1. TlPbBr3 (R3c): hybrid DFT (HSE06) calculated smallest direct band-gap energy E_g,dir 3.38 eV, calculated band gap including spin-orbit coupling 2.20 eV, calculated minimum vertical band gap in the presence of SOC 2.22 eV
2. SbPoCl (P63mc): hybrid DFT (HSE06) calculated smallest direct band-gap energy E_g,dir 0.78 eV, calculated band gap including spin-orbit coupling 0.18 eV, calculated minimum vertical band gap in the presence of SOC 0.19 eV
3. RbLi2MnCl6 (P1): hybrid DFT (HSE06) calculated smallest direct band-gap energy E_g,dir 2.06 eV
4. selenium dioxide (P41212): DFT (r2SCAN) calculated smallest direct band-gap energy E_g,dir 2.89 eV